First-principles data

intermetallic FeNiZn4Ag2 (P4/mmm, tetragonal); PET-OMat-S (machine-learned potential); K_0 103 GPa
intermetallic ScAu (Pmma, orthorhombic); SevenNet-l3i5 (machine-learned potential); K_0 106 GPa
indium gallium phosphide (InGaP2) (P3m1, trigonal), m/n superlattice, m = 2, n = 2; r2SCAN; K_0 75 GPa
intermetallic ZrTaV4 (Pmma, orthorhombic), m/n superlattice, m = 2, n = 2; r2SCAN (remark: doubtful: this method may have relaxed the cell to another structure than the given one); K_0 166 GPa
Ga2AlBP3Sb (P3m1, trigonal), m/n superlattice, m = 1, n = 1; MACE-MPA-0 (machine-learned potential); K_0 76 GPa
CsPbP (R3m); PET-OMAD-S (machine-learned potential); K_0 21 GPa
MoWSiGe3 (Cm), 2 + 2 superlattice; PBEsol; K_0 195 GPa
InBiTeSe (R-3m, rhombohedral), m/n superlattice, m = 2, n = 2; PET-OMAD-S+D3(BJ) (machine-learned potential) (remark: doubtful: it relaxed to a cell whose proportions differ from the given one's by over 8%); K_0 44 GPa
AgGaSeS (Pmm2), 1 + 1 superlattice; SevenNet-0+D3(BJ) (machine-learned potential); K_0 58 GPa
Rh2AlGa (Fm-3m), 1 + 1 superlattice; PET-MAD-S 1.6 (machine-learned potential); K_0 182 GPa
intermetallic ZrPdGa (P6_3/mmc, hexagonal); PET-OMAD-S (machine-learned potential); K_0 130 GPa
titanium tin antimonide (Ti4SnSb) (P-3m1, trigonal), m/n superlattice, m = 2, n = 2; SevenNet-0 (machine-learned potential); K_0 110 GPa
intermetallic RhPt2AlGa (Cmmm, orthorhombic), m/n superlattice, m = 1, n = 1; PET-OMat-S (machine-learned potential); K_0 175 GPa
cadmium mercury telluride (CdHgTe2) (P3m1, trigonal), m/n superlattice, m = 3, n = 3; r2SCAN; K_0 40 GPa
intermetallic Pd2In3Ga (Pn-3m, cubic); PET-MAD-S 1.6 (machine-learned potential); K_0 89 GPa
ZrTiTe2 (P-6m2), 1 + 1 superlattice; PET-MAD-S 1.6 (machine-learned potential); K_0 92 GPa
intermetallic TaNbPd2 (Pccm, orthorhombic), m/n superlattice, m = 2, n = 2; PET-MAD-S 1.6 (machine-learned potential); K_0 186 GPa
Zr2Cu2SiGeP2 (P-4m2, tetragonal), m/n superlattice, m = 1, n = 1; PET-OMAD-S (machine-learned potential); K_0 134 GPa
AlGaTeSSe (Pc, monoclinic), m/n superlattice, m = 2, n = 2; PET-OMAD-S (machine-learned potential); K_0 24 GPa
intermetallic Hf4V (C2/m, monoclinic); MACE-MPA-0 (machine-learned potential); K_0 103 GPa
CsRbCaMgSb2 (Pmm2, orthorhombic), m/n superlattice, m = 1, n = 1; r2SCAN; K_0 20 GPa
thorium lead sulfide (ThPbS3) (P2_1/m, monoclinic); MACE-MPA-0+D3(BJ) (machine-learned potential); K_0 63 GPa
NbSeSH (R3m), 2 + 2 superlattice; rVV10; K_0 55 GPa
intermetallic ZrNb2Cd (P4_2/mmc, tetragonal); PBEsol; K_0 143 GPa
CuAl2Ru2 (P4/m), 1 + 1 superlattice; PET-OMAD-S (machine-learned potential); K_0 184 GPa
MnVFeSi (F-43m), 1 + 1 superlattice; SevenNet-0 (machine-learned potential) (remark: not the ground state); K_0 163 GPa
LaCoInGaBi (Pmmm, orthorhombic), m/n superlattice, m = 1, n = 1; PET-OMat-S (machine-learned potential); K_0 61 GPa
zinc-blende SiGe; vdW-DF-C09; K_0 77 GPa
Fe3Co (Pmmn); MEAM (force field); K_0 206 GPa
intermetallic MnAg4ZnAl2 (P4/mmm, tetragonal); PET-OMat-S (machine-learned potential); K_0 93 GPa
intermetallic TaNbAu8Ag2 (P4/mmm, tetragonal), m/n superlattice, m = 1, n = 1; PET-MAD-S 1.6 (machine-learned potential); K_0 127 GPa
TiNbFe3Pt3 (Pmm2), 1 + 1 superlattice; MACE-MPA-0 (machine-learned potential); K_0 207 GPa